Q: What does DFT-r2SCAN give for In<sub>2</sub>S<sub>2</sub>Se in I4<sub>1</sub>md (remark: doubtful: it includes the strain energy of another functional's geometry)?
A: The formation energy is -0.72 eV/atom.